Calculated properties

SrSnO<sub>3</sub> (perovskite), (001) film at -3% biaxial strain, space group I4/mcm by DFT (PBEsol) (remark: not checked against measurements; its symmetry isn't settled) → frequency of the lowest optical mode at Γ in the 20-atom cell without LO-TO splitting 24 cm-1, Gamma-point frequency of the top optical branch (20-atom cell, nonanalytic term omitted) 763 cm-1
Ir(111), with a quarter layer of O in fcc hollows (2×2), C atom (bonded to 3 H and O) of intact adsorbed SiMe3(OMe), coverage 0.98 per nm² by r²SCAN ΔSCF on r²SCAN+rVV10 geometries (remark: its lab check passed, but had no case like this; a bond of the surface opens) → binding energy E<sub>b</sub> of the carbon 1s level with respect to the Fermi energy after calibration to one experimental line 285.59 eV
polar o-phase of ZrO<sub>2</sub> (Pca2₁), clamped to the polar phase's (111) plane at -3% biaxial strain, in its own lowest orientation by DFT (r2SCAN) (remark: not checked against measurements) → shortest lattice parameter of the pseudocubic cell 5.029 Å, intermediate edge length of the pseudocubic cell 5.045 Å, longest edge of the pseudocubic cell 5.214 Å
out-diffusion of H at the tetragonal MoSi<sub>2</sub>(112) surface with Si termination, 1.2 H atoms/nm², from its most stable site 2.15 to 4.3 Å deep to that up to 2.15 Å deep by RPBE on rescaled rev-vdW-DF2 geometries (remark: not checked against measurements) → zero-point-exclusive overall barrier height 0.07 eV
cubic NiAl [Pm-3m, cubic], free-standing wire, 1.49 nm across and running along [111],, 74 atoms per repeat, as Al37Ni37, 300 K, current along the wire, by projection on atomic spheres by DFT (r2SCAN) → G<sub>undercoordinated</sub>/G<sub>total</sub> (ballistic) 47.0 %
reaction Ti(N(CH3)2)2(CH3)Cl* + H* → Ti(N(CH3)2)2Cl* + CH4* on Al-terminated γ-TiAl(110) by r²SCAN+rVV10//rev-vdW-DF2 (remark: the same calculation in rev-vdW-DF2 missed its lab check; the slab's lower magnetic state isn't used) → activation energy relative to the separately adsorbed reactants 1.38 eV
atomic O adsorbed on fluorinated monoclinic HfO2(-111), with 18.3 F per nm², coverage 0.76 per nm² by RPBE-D3//r²SCAN+rVV10 (remark: not checked against measurements; the surface is metastable, as it has a lower form; a bond of the surface opens) → E<sub>ads</sub> (negative for stable adsorption) -1.68 eV, E<sub>ads</sub> (vs. ½ O<sub>2</sub>) 1.21 eV
4H-SiC, indium incorporated on the carbon sublattice, 4H polytype, hexagonal (h) C site, charge +1, 2 unpaired electrons, no free-carrier scattering, averaged over directions by r²SCAN + T-matrix and Boltzmann transport (remark: this method missed its lab check on dopants that give free carriers; the defect's scattering is probably a little low; leaves out scattering by the defect's spin or reorientation) → phonon thermal conductivity at 300 K and a defect density of 1 × 10¹⁷ cm⁻³ 425 W m-1 K-1, κ<sub>L</sub> at 300 K with 1 × 10¹⁸ defects/cm³ 398 W m-1 K-1, lattice thermal conductivity κ<sub>l</sub> (300 K, 1e19 defects/cm³) 286 W m-1 K-1, phononic thermal conductivity at 300 K with 1 × 10²⁰ defects per cubic centimeter 119 W m-1 K-1
MoCl<sub>4</sub> (g) + 4 HI (g) = Mo (s) + 2 I2 (g) + 4 HCl (g) by r²SCAN+rVV10//rev-vdW-DF2 (remark: this method missed its lab check, putting depositions too far uphill) → electronic energy change of the reaction, ΔE 1.02 eV, ΔG<sub>rxn</sub> (200 °C, each gas at 1 bar) 0.70 eV, ΔG<sub>rxn</sub> (300 °C, each gas at 1 bar) 0.61 eV, ΔG<sub>rxn</sub> (400 °C, each gas at 1 bar) 0.52 eV
NiSi<sub>2</sub> film grown by thermal ALD from successive NiCl<sub>2</sub>, SiH<sub>4</sub> and H<sub>2</sub> exposures, in that order, on Si-terminated NiSi<sub>2</sub>(111), doses: 10 Pa for 2 s then 100 Pa for 10 s then 100 Pa for 10 s, with 5 s purges by a mean-field microkinetic model on RPBE//rev-vdW-DF2 (worse than guessing on published processes) (remark: this model missed its lab check; growth from the precursor alone may be false; some by-products' volatility is assumed; saturation is unsure, as dense layers rebuild the surface; no growth of NiSi2; that may be false, as this functional puts deposition too far uphill) → net areal density of Ni atoms added per cycle at 100 °C 0.00 atoms/nm², net areal density of Si atoms added per cycle at 100 °C 0.00 atoms/nm², net areal density of Ni atoms added per cycle at 300 °C 0.00 atoms/nm², net areal density of Si atoms added per cycle at 300 °C 0.00 atoms/nm²
amorphous SiO<sub>2</sub> surface with an OH density of 4.1 nm⁻², reaction [C5H9O2]* + Ru(EtCp)2 → EtCp* + [C5H9O2]Ru(EtCp) (Ru(EtCp)2 = bis(ethylcyclopentadienyl)ruthenium) at a full inhibitor layer of pivalic acid (bound by tBuCOOH + OH* → C5H9O2* + H2O; 2.8 per nm²), less one molecule per cell,, 1.45 nm² cell by ωB97M-V//r²SCAN+rVV10 (remark: not checked against measurements; from a constrained structure, not a true saddle; one patch of a glass that a learned potential made; the slab has a lower form) → transition-state energy relative to the separated reactants 4.11 eV, activation barrier relative to the adsorbed state 5.19 eV
amorphous Si<sub>3</sub>N<sub>4</sub> surface with 4.3 NH<sub>2</sub> nm⁻² and 4.3 NH nm⁻², reaction N-H* + Si3H8 → N-SiH2(SiH3)* + SiH4, 1.16 nm² cell by rev-vdW-DF2//r²SCAN+rVV10 (remark: not checked against measurements; its edge-sharing tetrahedra may be unusually reactive; one patch of a glass that a learned potential made; other bonds change too; the slab has a lower form) → reaction energy before product desorption, relative to the separated reactants -1.00 eV, ΔE<sub>rxn</sub> (separated reactants → separated products) -0.72 eV, ΔE<sub>des</sub> (gaseous product) 0.28 eV
a shorted capacitor of wurtzite AlN (0001) between Ru(0001) electrodes, 10 cation planes thick, hcp Ru strained to fit the film, abrupt single-domain model by TASK on r²SCAN+rVV10 geometries (remark: not checked against measurements; sensitive to the k-mesh) → out-of-plane E-field in the film (negative if depolarizing) 0.7 MV/cm
MeNH2 adsorbed on bare NiSi(010), in the setting Pnma, whose b is the shortest axis, coverage 0.89 per nm², intact by rev-vdW-DF2 (remark: the thin slab distorts; the surface is metastable, as it has a lower form) → d<sub>min</sub>(N_ads-Si_surf) 1.96 Å
H<sub>3</sub>PO<sub>4</sub>-mediated water attack that cleaves the Si–O bond of Si(OSiH<sub>3</sub>)<sub>2</sub>(CH<sub>3</sub>)-OSiH<sub>3</sub> (a molecular model of a low-κ organosilicate) in aqueous solution, 3 further explicit waters, etchant at 1 mol/L, associative path by r²SCAN-D4/SMD//B3LYP-D4 (remark: this method missed its lab check) → free energy of the pre-reaction complex with respect to the isolated reactants at 25 °C 22.5 kJ mol⁻¹, free energy of the adduct intermediate relative to the isolated reactants at 25 °C 103.8 kJ mol⁻¹, G(TS2) − ΣG(isolated reactants) for Si–O bond breaking with 2 H transfers at 25 °C 104.0 kJ mol⁻¹, relative Gibbs energy of the post-reaction complex (25 °C, separated reactants as zero) 30.2 kJ mol⁻¹
adsorbed atomic W on the W(321) surface (bcc phase), ideal cut by PBEsol + transition-state theory with r²SCAN vibrations (remark: the same calculation in r2SCAN missed its lab check; a lower path may exist) → log10 of the single-defect diffusivity transverse to [-111] in cm² s⁻¹ at 300 °C -21.4, log10 of the surface-layer thickness times mass-transport surface diffusivity, δD_s, in cm³/s at 100 °C, transverse to [-111] -50.4, log10 of the surface-layer thickness times mass-transport surface diffusivity, δD_s, in cm³/s at 300 °C, transverse to [-111] -35.9, log10 of the surface-layer thickness times mass-transport surface diffusivity, δD_s, in cm³/s at 400 °C, transverse to [-111] -31.9
amorphous ternary oxide containing indium and zinc in a mole ratio of 1 to 3, O atom (bonded to 2 In and 2 Zn; 3.48 Å from the defect) at an O vacancy holding one H (charge -1; as H on metal; the missing O was bonded to 2 In and 2 Zn; nearest metals Zn at 1.8 Å, In at 2.0 Å, In at 2.3 Å, Zn at 2.4 Å and Zn at 3.3 Å) by LAK on r²SCAN geometries (remark: such values missed their lab check; a learned potential made the glass; it may ionize in a larger cell; metals trap two of the electrons, and in HSE06 such forms are almost never as stable as charge +1) → ¹⁷O QCC (C_Q) -3.34 MHz
a-InGaZnO<sub>4</sub> obtained at a quenching rate of 270 K ps⁻¹, metal with a share of the trapped electrons at an O vacancy holding one H (charge -1; with two electrons trapped on metals) by r²SCAN ΔSCF (remark: not checked against measurements; a learned potential made the glass; without the cell's charged background, about 0.2 eV higher per unit of positive charge; most sites may ionize in a larger cell; some sites aren't minima in HSE06; most sites include a lasting rearrangement of the glass; most sites are probably less stable than at charge +1) → In 3d BE shift vs. the defect-free film's In mean (average of 25 In sites) -0.36 eV, In 3d CLS (min. of 25 In sites, site BE minus average In BE in the defect-free film) -0.99 eV, XPS binding-energy shift of In 3d from the indium average in the defect-free film (highest value among 25 sites where the probed atom is In) 0.43 eV, mean In 3d core-level binding-energy shift over the 9 sites bonded to 3 O (relative to the In mean in the defect-free film) -0.35 eV, mean In 3d core-level binding-energy shift over the 8 sites bonded to 4 O (relative to the In mean in the defect-free film) -0.45 eV, mean In 3d core-level binding-energy shift over the 6 sites bonded to 5 O (relative to the In mean in the defect-free film) -0.43 eV
amorphous ternary oxide containing gallium and zinc in a mole ratio of 2 to 1, O atom (bonded to 2 Ga and 1 Zn; 2.75 Å from the defect) (the higher in shift of 2 such) at interstitial H (charge -1; as H on metal; nearest metals Ga at 1.6 Å, Zn at 1.8 Å, Ga at 2.9 Å, Ga at 3.2 Å and Zn at 3.2 Å) by DFT (r2SCAN) (remark: not checked against measurements; a learned potential made the glass; usually not the lowest form at this charge; includes a lasting rearrangement of the glass; without the cell's charged background, about 0.2 eV higher per unit of positive charge; with the core hole its sign may differ) → O 1s binding energy shift in the initial-state approximation, relative to the O mean in the pristine film 0.38 eV, initial-state O 1s core-level shift (CLS) from the same atom's binding energy in the pristine structure 0.07 eV
fourth transition state in the aqueous cleavage of the Si-O bond of SiF3-OSi(NH2)3 (a cluster model of silicon oxynitride) by OH⁻, 3 further explicit waters, etchant at 1 mol/L, associative path; at this point: H transfer by B3LYP-D4/C-PCM → Si(central)–O(leaving) bond length 1.760 Å, magnitude of the unstable-mode frequency 793 cm-1
wurtzite GaN [P63mc], Br on N's site, charge +2 by HSE06 (partly with r²SCAN force constants) + T-matrix (remark: not checked against measurements; the defect's scattering is probably a little low; a weak resonance can come from the cell's size) → frequency of resonant phonon scattering 2.8 THz
gas-phase reaction HF + cyclo[OSiH2OSiH2] → HOSiH2OSiH2F, second reactant: a molecular model of a siloxane ring of two Si; surface modeled: silica by CCSD(T)//ωB97X-D3(BJ) (remark: not checked against measurements) → ΔH of reaction at 298 K -166.8 kJ mol⁻¹
gas-phase dissociation TiF2(NMe2) → TiF2 + NMe2 by r²SCAN-D4//ωB97X-D3(BJ) (remark: not checked against measurements) → bond strength (BDE, 0 K) 3.66 eV
reaction chain-C6* → 2 CCC* on Al-terminated θ-CuAl2(001), chain-C6: a chain of bare carbon atoms by RPBE//rev-vdW-DF2 (remark: a much lower path may exist) → forward activation barrier from the adsorbed reactant 1.85 eV